Calculated properties

damiaoite (In$_2$Pt) was studied in r2SCAN+rVV10, where its density equals 10.89 g/cc, its decomposition energy (negative if stable) equals -39 meV/atom, its E$_{coh}$ per atom equals 4.39 eV atom⁻¹ and its density of states at the Fermi level equals 0.36 per eV per atom. Experiment gives it a density of 10.94 g/cm³ (damiaoite, given as specific gravity).
Ru$_3$WV$_4$ (space group Im-3m, no. 229) was studied in r2SCAN+rVV10, where its density equals 10.61 g/cc, its E$_{coh}$ per atom equals 6.31 eV atom⁻¹ and its density of states at the Fermi level equals 0.93 per eV per atom.
Within r2SCAN+rVV10, CrTeCl (space group P3m1) is found to have a density of 4.81 g/cc, a decomposition energy (negative if stable) of 19 meV/atom and an E$_{coh}$ per atom of 3.46 eV atom⁻¹.
Tl$_3$PS$_4$ (space group R3m, no. 160) was studied in r2SCAN+rVV10, where its density equals 6.35 g/cc and its E$_{coh}$ per atom equals 3.36 eV atom⁻¹. Measurements on Tl3PS4 (K3PS4 type, Pnma) find a density of 6.04 g/cm³ (X-ray density, X-ray diffraction).
Within PBEsol, Sn$_2$AsSe (space group P4/mmm, no. 123) is found to have a density of 6.58 g/cc and a density of states at the Fermi level of 0.50 per eV per atom.
RbGeI3 (space group R3c) was studied in r2SCAN+rVV10, where its density equals 4.38 g/cc, its decomposition energy (negative if stable) equals 27 meV/atom and its E$_{coh}$ per atom equals 2.71 eV atom⁻¹.
LaZn2Al2 (space group I4/mmm) was studied in PBEsol, where its density equals 5.57 g/cc and its density of states at the Fermi level equals 0.32 per eV per atom.
Within r2SCAN+rVV10, GaNaCs$_2$F$_6$ (space group R-3m, no. 166) is found to have a density of 4.77 g/cc, a decomposition energy (negative if stable) of -37 meV/atom and an E$_{coh}$ per atom of 4.23 eV atom⁻¹.
Within r2SCAN, Zr3Nb2Si3C (space group P63/mcm) is found to have a density of 6.39 g/cc, a decomposition energy (negative if stable) of 2 meV/atom, an E$_{coh}$ per atom of 6.66 eV atom⁻¹ and a density of states at the Fermi level of 0.18 per eV per atom.
tr6-CaGe$_2$ was studied in r2SCAN, where its density equals 4.39 g/cc, its decomposition energy (negative if stable) equals -52 meV/atom, its E$_{coh}$ per atom equals 3.84 eV atom⁻¹ and its density of states at the Fermi level equals 0.11 per eV per atom.
Bi$_2$PdBa (space group P4/nmm, no. 129) was studied in r2SCAN+rVV10, where its density equals 8.78 g/cc, its decomposition energy (negative if stable) equals 91 meV/atom, its E$_{coh}$ per atom equals 3.61 eV atom⁻¹ and its density of states at the Fermi level equals 0.63 per eV per atom.
Sn$_2$SrBr$_2$F$_4$ (space group I4/mmm, no. 139) was studied in r2SCAN+rVV10, where its density equals 5.31 g/cc, its decomposition energy (negative if stable) equals 24 meV/atom and its E$_{coh}$ per atom equals 4.22 eV atom⁻¹.